Calculated properties

Compound & Symmetry & Case & Method & Remark & Result \\
\hline
tetragonal Mg2CuAlSe4 & I-42m & +3% biaxial strain parallel to (100), zero out-of-plane strain & GGA-PBEsol & without LO-TO splitting & highest zone-center phonon 323 cm-1 \\
chalcopyrite copper indium ditelluride & - & uniaxially strained by -3% along [100] & PET-OMAD-S (machine-learned potential) & - & energy relative to the unstrained cell 2.392 meV/atom; uniaxial stress, positive in tension -0.817 GPa \\
Pd2RhIn3 & P-3m1 & - & HSE06 & - & formation energy -0.67 eV/atom \\
rhombohedral InGa4AsSb4 & R3m & - & PET-OMat-S (machine-learned potential) & - & volume 30.1 Å³/atom \\